Simulation summary

[ωB97M-V//ωB97X-D3(BJ)] gas-phase ion-pair formation e⁻ + Nb(OMe)2 → Nb(OMe)⁺ + OCH3⁻ + e⁻ (remark: not checked against measurements): thermodynamic energy threshold E_thr at 0 K = 9.73 eV
[CCSD(T)//ωB97X-D3(BJ)] dissociative electron ionisation of an isolated PH(OH) molecule giving neutral P(OH), H⁺ and 2 outgoing electrons (remark: not checked against measurements): thermodynamic energy threshold E_thr at 0 K = 16.69 eV
[CCSD(T)//ωB97X-D3(BJ)] gas-phase negative ion formation via e⁻ + CF3SO3H → CF2SO2OH + F⁻, parent molecule: trifluoromethanesulfonic acid (remark: not checked against measurements): thermodynamic energy threshold E_thr at 0 K = 1.90 eV
[CCSD(T)//ωB97X-D3(BJ)] gas-phase dissociative ionization e⁻ + InMe(iBu) → In(iBu) + CH3⁺ + 2 e⁻ (remark: not checked against measurements): thermodynamic energy threshold E_thr at 0 K = 10.90 eV
[PBE0-D3(BJ)//ωB97X-D3(BJ)] gas-phase dissociative ionization e⁻ + Ta(NtBu)Br3 → Ta(NtBu)Br2⁺ + Br + 2 e⁻ (remark: not checked against measurements): thermodynamic energy threshold E_thr at 0 K = 11.75 eV
[PBE0-D3(BJ)//ωB97X-D3(BJ)] dissociative electron ionisation of an isolated ZrOI2 molecule giving neutral ZrI2, O⁺ and 2 outgoing electrons (remark: not checked against measurements): thermodynamic energy threshold E_thr at 0 K = 21.24 eV
[PBE0-D3(BJ)//ωB97X-D3(BJ)] gas-phase dissociative electron attachment e⁻ + Ge(OH)(dmamp) → Ge(dmamp)⁻ (rearranged) + OH, dmamp: 1-dimethylamino-2-methyl-2-propoxo (remark: not checked against measurements): thermodynamic energy threshold E_thr at 0 K = 4.09 eV
[B2GP-PLYP-D3(BJ)//ωB97X-D3(BJ)] reaction IF6(g) + e⁻ → IF5⁺(g) + F⁻(g) + e⁻ (remark: not checked against measurements): thermodynamic energy threshold E_thr at 0 K = 10.27 eV
[PBE0-D3(BJ)//ωB97X-D3(BJ)] gas-phase negative ion formation via e⁻ + ZrF3 → ZrF2 + F⁻ (remark: not checked against measurements; a ground state's spin is unsure): thermodynamic energy threshold E_thr at 0 K = 3.55 eV
[PBE0-D3(BJ)//ωB97X-D3(BJ)] the gas-phase dissociative ionization e⁻ + SnH3(SMe) → SnH3⁺ + SMe + 2 e⁻ (remark: not checked against measurements): thermodynamic energy threshold E_thr at 0 K = 10.48 eV
[B2GP-PLYP-D3(BJ)//ωB97X-D3(BJ)] gas-phase dissociative ionization e⁻ + HNEt2 → CH3CH2NHCH2CH2 + H⁺ + 2 e⁻, parent molecule: diethylamine (remark: this method's mean absolute error is over its lab check's limit): thermodynamic energy threshold E_thr at 0 K = 17.80 eV
[r2SCAN-D4//ωB97X-D3(BJ)] the gas-phase dissociative electron attachment e⁻ + YCl3(CO) → YCl3⁻ + CO (remark: not checked against measurements): thermodynamic energy threshold E_thr at 0 K = -0.95 eV
[r2SCAN-D4//ωB97X-D3(BJ)] reaction YCl3(g) + e⁻ → YCl2⁺(g) + Cl⁻(g) + e⁻ (remark: not checked against measurements): thermodynamic energy threshold E_thr at 0 K = 8.27 eV
[CCSD(T)//ωB97X-D3(BJ)] the gas-phase ion-pair formation e⁻ + TeH(OEt) → TeH⁻ + OEt⁺ (rearranged) + e⁻ (remark: not checked against measurements): thermodynamic energy threshold E_thr at 0 K = 6.40 eV
[PBE0-D3(BJ)//ωB97X-D3(BJ)] gas-phase negative ion formation via e⁻ + SeCl(SH) → Se(SH) + Cl⁻ (remark: not checked against measurements): thermodynamic energy threshold E_thr at 0 K = -1.10 eV
[CCSD(T)//ωB97X-D3(BJ)] Mg(NH2)⁻ formation through loss of neutral NH2 in DEA to gaseous Mg(NH2)2 (remark: not checked against measurements): thermodynamic energy threshold E_thr at 0 K = 2.54 eV